DFT results

With r2SCAN0, we obtain for NaAl11O17 [P63/mmc] an incompressibility of 175 GPa. In experiments on NaAl11O17 (P63/mmc), the bulk modulus is 150 GPa (β-Al2O3).